Computed values

| compound | space group | case | method | remark | result |
|---|---|---|---|---|---|
| Ca2Ge4Ir3Pd | P-4m2, tetragonal | neutral missing Ir atom (VIr) (4-fold site), 30-atom supercell | GGA-PBEsol | - | average DOS within approximately ±0.4 eV of the Fermi level 0.506 states/eV per atom |
| CaF5Zn | C2/c, monoclinic | - | r2SCAN+D4 | - | average DOS within approximately ±0.4 eV of the Fermi level 0.547 states/eV per atom |
| permingeatite (Cu3SbSe4) | - | Bi substituting for Sb (BiSb), on 1 of 4 sublattice sites | GGA-PBEsol | - | average DOS within approximately ±0.4 eV of the Fermi level 0.430 states/eV per atom |
| CoH3Sc | Cmcm, orthorhombic | - | LDA | doubtful: the average over energy may be far from the value at the Fermi level itself, and can even change the other way | average DOS within approximately ±0.4 eV of the Fermi level 0.281 states/eV per atom |
| Sc3Hf2ZrN6 | C2/m | neutral Sc-on-Hf antisite, 36-atom cell | HSE | - | average DOS within approximately ±0.4 eV of the Fermi level 0.181 states/eV per atom |
| ordered Ga0.6Al0.4P0.6Sb0.4 | R3m, rhombohedral | S substituting for Sb (SSb) (next to 4 Ga), on 1 of 8 sublattice sites | HSE12s | - | average DOS within approximately ±0.4 eV of the Fermi level 0.144 states/eV per atom |
| Ta2Ti3C5 | R-3m | neutral C vacancy (next to 3 Ta and 3 Ti), 40-atom cell | r²SCAN | - | average DOS within approximately ±0.4 eV of the Fermi level 0.252 states/eV per atom |
| Sc2ZrCoCu2Al3 | Amm2 | - | HSE | - | average DOS within approximately ±0.4 eV of the Fermi level 0.622 states/eV per atom |
| La6Pd13Zn4 | Im-3m | - | HISS | - | average DOS within approximately ±0.4 eV of the Fermi level 0.314 states/eV per atom |
| AlNi8Zr3 | Cm, monoclinic | neutral missing Ni atom (VNi) (site 1 of 4), 36-atom supercell | HSE | - | average DOS within approximately ±0.4 eV of the Fermi level 0.497 states/eV per atom |
| U3Ga5 | Cmmm | Ge substituting for Ga (site 2 of 3), 10% Ge | GGA-PBEsol | - | average DOS within approximately ±0.4 eV of the Fermi level 1.466 states/eV per atom; DOS spin polarization near E_F 7.23 %; total spin magnetic moment of the cell 4.525 Bohr magnetons; largest single-site spin moment (m_max) 0.643 Bohr magnetons |
| B4HfTa | P6/mmm, hexagonal | neutral Ta antisite on the Hf site (TaHf), 54-atom supercell | r2SCAN+SOC | - | average DOS within approximately ±0.4 eV of the Fermi level 0.237 states/eV per atom |
| Cr4GaNb | F-43m, cubic | - | HISS | - | average DOS within approximately ±0.4 eV of the Fermi level 0.339 states/eV per atom |
| Ag2NbPd9 | P4/mmm, tetragonal | neutral Ag antisite on the Pd site (AgPd) (site 2 of 4), 24-atom supercell | GGA-PBEsol | - | average DOS within approximately ±0.4 eV of the Fermi level 0.769 states/eV per atom |
| AgIn5Y3 | P31m, trigonal | neutral In antisite on the Y site (InY), 27-atom supercell | HSE | - | average DOS within approximately ±0.4 eV of the Fermi level 0.381 states/eV per atom |
| CHf4N6Ti3 | R3m, rhombohedral | Mo substituting for Hf (MoHf) (site 4 of 4), 25% Mo doping | r²SCAN | - | average DOS within approximately ±0.4 eV of the Fermi level 0.405 states/eV per atom |
| Co3Fe4Ni | Pmmm, orthorhombic | neutral missing Co atom (VCo) (8-fold site), 32-atom supercell | optB88-vdW | - | average DOS within approximately ±0.4 eV of the Fermi level 0.996 states/eV per atom; DOS spin polarization near E_F -66.51 %; total spin magnetic moment of the cell 63.9 Bohr magnetons; largest single-site spin moment (m_max) 2.694 Bohr magnetons |
| NbCoAl | Pnma | - | r2SCAN+rVV10 | - | average DOS within approximately ±0.4 eV of the Fermi level 0.715 states/eV per atom |
| ZrCuAl2 | C2/m | Ta substituting for Zr (16-fold site), 1 in 9 | BEEF-vdW | - | average DOS within approximately ±0.4 eV of the Fermi level 0.307 states/eV per atom |
| As2CuSb | I-42d, tetragonal | Ge substituting for Sb (GeSb), on 1 of 8 sublattice sites | HSE | - | average DOS within approximately ±0.4 eV of the Fermi level 0.138 states/eV per atom |
| L21 Co2FeSi | - | Sn substituting for Si (SnSi), on 1 of 8 sublattice sites | HSE | - | average DOS within approximately ±0.4 eV of the Fermi level 0.114 states/eV per atom; DOS spin polarization near E_F 99.28 %; total spin magnetic moment of the cell 48 Bohr magnetons; largest single-site spin moment (m_max) 3.332 Bohr magnetons |
| Fe8GaSc3 | R3m, rhombohedral | - | BLYP | - | average DOS within approximately ±0.4 eV of the Fermi level 0.801 states/eV per atom; DOS spin polarization near E_F -10.41 %; largest single-site spin moment (m_max) 1.673 Bohr magnetons |
| Ga9La3Mg2 | C2/m, monoclinic | neutral missing Ga atom (VGa) (12-fold site), 28-atom supercell | r²SCAN | - | average DOS within approximately ±0.4 eV of the Fermi level 0.387 states/eV per atom |
| O6ScSr2Ti | C2/m, monoclinic | - | GGA-PBEsol | - | average DOS within approximately ±0.4 eV of the Fermi level 0.620 states/eV per atom; DOS spin polarization near E_F -27.88 %; largest single-site spin moment (m_max) 0.148 Bohr magnetons |